First-principles data

1. α-cristobalite SiO2(101) with 4.9 single silanols per nm², band of the wag of NH2 bonded to Hf (mixed with the Hf-N stretch of NH2 bonded to Hf; one mode per cell) at the reacting site after the step O-HfCl3* + NH3 → O-HfCl2(NH2)* + HCl (earlier: HfCl4 binds at O-H and loses Cl as HCl), 1.6 nm² cell: r2SCAN+rVV10 (remark: the product may have lower forms; less sure, as it couples to atoms that were held) contrib. of named motion to band 66 %